DFT results

We ran PET-OMAD-S (machine-learned potential) on ZrSi2 (Cmcm) (+2.4% biaxial strain in the (001) plane) and found that its E(ε) − E(0) is 12.31 meV per atom and its half-trace of the in-plane stress tensor (compression negative) is 4.912 GPa.
We ran MACE-MPA-0+D3(BJ) (machine-learned potential) on TaNbP2 (Imm2) (+3% uniaxial strain parallel to [010]) and found that its mean atomic volume is 15.2 Å³ per atom.